Task: estimate the ωB97M-V//ωB97X-D3(BJ) result for gaseous HfCp2H2 (name: bis(cyclopentadienyl)dihydridohafnium).
Answer: change in the cation's energy on relaxing from the neutral's geometry (the cation is rearranged) -2.13 eV